Computed values

[transition-state theory on r²SCAN+rVV10] clean (0001) facet of Ru, reaction [C4H7O2]* + Ru(EtCp)2 → EtCp* + [C4H7O2]Ru(EtCp)* (Ru(EtCp)2 = bis(ethylcyclopentadienyl)ruthenium) at a full inhibitor layer of butanoic acid (bound by nPrCOOH → C4H7O2* + ½ H2; 6.3 per nm²), less one molecule per cell,, cell footprint 1.57 nm², gas pressure set to 10 Pa (remark: not checked against measurements; from a constrained structure, not a true saddle; with estimated vibrations): log10 of the frequency factor for reaction of the adsorbed molecule in s⁻¹ at 250 °C = 12.8, log10 of the rate constant from the adsorbed state in s⁻¹ at 250 °C = -55.2
[transition-state theory on r²SCAN+rVV10] amorphous SiO2 with 4.1 OH/nm², reaction O-H* + AlMe2(OiPr) → O-AlMe(OiPr)* + CH4 (AlMe2(OiPr) = isopropoxodimethylaluminium) at a full inhibitor layer of (dimethylamino)trimethylsilane (bound by SiMe3(NMe2) + H* → SiC3H9* + C2H7N; 2.8 per nm²), cell footprint 1.45 nm², gas pressure set to 10 Pa (remark: not checked against measurements; one patch of a glass that a learned potential made; the slab has a lower form; with estimated vibrations): log10 of the frequency factor for reaction of the adsorbed molecule in s⁻¹ at 250 °C = 9.4, log10 of the rate constant from the adsorbed state in s⁻¹ at 250 °C = 1.8
[transition-state theory on r²SCAN+rVV10] bare W(110), reaction Hf(MeCp)2Me(OMe) → Hf(MeCp)2(OMe)* + Me* (Hf(MeCp)2Me(OMe) = methoxo(methyl)bis(methylcyclopentadienyl)hafnium), 1.13 nm² cell, gas at 10 Pa (remark: this method missed its lab check on sticking probabilities; a lower path may exist; crowded by its periodic images; the adsorbed molecule has a nearly broken bond; the saddle may be that of another motion): log10 of the frequency factor for reaction of the adsorbed molecule in s⁻¹ at 250 °C = 12.5, log10 of the rate constant from the adsorbed state in s⁻¹ at 250 °C = 12.3